Within RPBE//rev-vdW-DF2, the reaction (CH3)3CN* → CH3C(CH2)(CH3)N* + H* on Mo(110) precovered with 7.1 Cl per nm² (1.12 nm² cell) (remark: not checked against measurements; the layer rearranges into a higher form than its reference, and a lower one may exist) is found to have a reaction energy with each species adsorbed separately of 0.69 eV.
Within HSE06 on r2SCAN geometries, an O atom (bonded to 1 In and 3 Zn; 3.66 Å from the defect) at an O vacancy holding two H (charge +2; as one H on metal and a hydroxyl; the missing O was bonded to 3 In and 1 Ga; nearest metals In at 2.1 Å, In at 2.2 Å, Ga at 2.3 Å, In at 2.4 Å and Ga at 3.4 Å) in InGaZnO4 in the amorphous state (remark: such values missed their lab check; a learned potential made the glass) is found to have a nuclear quadrupole coupling constant C_Q of ¹⁷O of 3.40 MHz.
Within scalar-relativistic r2SCAN, a free pair of neutral technetium and tantalum atoms (lowest state found, E(AB) − E(A) − E(B)) (remark: not checked against measurements) is found to have an interaction energy at a separation of 0.35 Å of 10470.7 eV, an interaction energy at a separation of 0.4 Å of 7164.8 eV, an interaction energy at a separation of 0.45 Å of 5003.6 eV, an interaction energy at a separation of 0.5 Å of 3512.7 eV, an interaction energy at a separation of 0.6 Å of 1851.9 eV and an interaction energy at a separation of 0.7 Å of 1050.5 eV.
Within PW6B95-D3(BJ)//ωB97X-D3(BJ), the gas-phase reaction SiCl3(CH2CH2CH3) + Si(OCH3)(OSiH3)3 → Si(OSiH3)3(OSiCl2(CH2CH2CH3)) + CH3Cl (second reactant: a molecular model of a methoxy group; surface modeled: silica) (remark: not checked against measurements) is found to have an enthalpy of activation at 298 K (singlet pathway, from separated reactants) of 209.3 kJ mol⁻¹.
Within DFT-LDA, Mn at the Σ11 (332)[1-10] symmetric tilt grain boundary in fcc Cu (substituting for Cu, 3.34 solute atoms per nm²) is found to have a magnetic moment of the Mn solute of 3.39 μ_B.
Within rev-vdW-DF2//r2SCAN+rVV10, H-terminated Si(100)-(2×1), one H per dimer atom, after substituting F for 3.4 H per nm² (simulation cell with a 1.18 nm² cross-section parallel to the surface) (remark: r2SCAN+rVV10 missed its lab check on level shifts) is found to have an E_vac(modified) − E_vac(unmodified), each relative to the potential deep in the slab of 0.75 eV.
the reaction H2O* + F* → HF* + OH* on Ir(111) precovered with 13.6 F per nm² (1.03 nm² of surface per periodic cell) was studied in optB88-vdW//rev-vdW-DF2 (remark: the same calculation in rev-vdW-DF2 missed its lab check on clean surfaces' barriers; the barrier may be too low, as DFT didn't follow the whole path), where its Ea relative to separately adsorbed reactants equals 0.62 eV.
Within hybrid DFT (HSE06), a F–As defect pair (F_O–As_Si) in alpha-quartz silicon dioxide in P3221, trigonal (charge -1, spin 1/2, about C1 symmetry, nucleus: F with 1 Si at 1.58 Å, part of the defect, 2.83 Å from the atom with the most spin) (remark: this charge is never the stable one) is found to have a net spin within the atom's Voronoi cell of 0.032 electrons, a s-orbital spin population in the atom's PAW sphere of 0.002 electrons and a local p-channel spin population (PAW-sphere projection) of 0.005 electrons.
An O vacancy defect in monoclinic zirconium oxide in P21/c, monoclinic (charge -1, spin 1/2, on the O site with 4 Zr at a mean 2.21 Å, about C1 symmetry, nucleus: Zr with 6 O at 2.11 to 2.22 Å, 3.31 Å from the atom with the most spin) was studied in PBEsol on HSE06 geometries (remark: not checked against measurements), where its quadrupolar coupling constant of ⁹¹Zr equals -38.9 MHz.
Within binary-encounter-Bethe (BEB) theory on Hartree-Fock orbitals with an ωB97M-V threshold, gaseous GaCl(NEtMe) (name: chloro(ethylmethylamido)gallium) (remark: not checked against measurements) is found to have a total electron-impact ionization cross section at the peak of 16.1 Å² and an electron energy at the peak of the ionisation cross section of 74 eV.
Within harmonic transition-state theory on RPBE//rev-vdW-DF2, SiH3SiHSiH3* → SiH3SiH* + SiH3* on the Si-terminated (10-11) surface of hexagonal MoSi2 (remark: a lower path, on which other bonds change too, may exist; the barrier may be far too high, as the path may not begin at the reactant's lowest pose) is found to have a lg(k_fwd/s⁻¹) at 200 °C of 7.0, a lg(k_fwd/s⁻¹) at 300 °C of 7.9 and a lg(k_fwd/s⁻¹) at 400 °C of 8.5.
the fifth transition state in the aqueous cleavage of the Si-N bond of SiF3-NHSiH3 (a cluster model of silicon nitride) by NH2O⁻ (3 further explicit waters, etchant at 1 mol/L, associative path; at this point: H transfer) was studied in ωB97M-V/SMD//B3LYP-D4, where its Si-N Wiberg bond order (bond to the leaving group) equals 0.51, its q_IAO(central Si) equals 1.89 e and its IAO charge on the leaving N equals -1.08 e.